First-principles data

Compound; Symmetry; Case; Functional; Mean atomic volume [Å³ per atom]
FePt2Mn; Pmmm, No. 47; -2% uniaxial deformation along [010]; GGA-PBEsol; 14
TiMoN2; P-6m2, No. 187; -; LDA; 9